First-principles data

compound; case; method; remark; electron binding energy of occupied level 19, numbered downward from the highest with degenerate levels taken together [eV]; electron binding energy of occupied level 20, numbered downward from the highest with degenerate levels taken together [eV]; electron binding energy of occupied level 21, numbered downward from the highest with degenerate levels taken together [eV]; electron binding energy of occupied level 22, numbered downward from the highest with degenerate levels taken together [eV]; electron binding energy of occupied level 23, numbered downward from the highest with degenerate levels taken together [eV]
gaseous Ir(acac); name: (acetylacetonato)iridium; G0W0@ωB97X-D3(BJ)//ωB97X-D3(BJ); not checked against measurements; 19.7; 22.8; 24.1; 24.9; 32.0